Computed values

r²SCAN predicts that near-interface oxygen vacancy in a-HfO2/a-SiO2, structural model 2 (a-HfO2 side of interface 1, d = 1.0 Å) (remark: one site in one model; the same calculation in HSE06 missed its lab check) has a transition level above valence band of amorphous HfO2 (+1/0) of 3.11 eV.